Computed values

* LiGaSe2 (Ama2): PET-OMat-S+D3(BJ) (machine-learned potential) energy of formation -0.86 eV per atom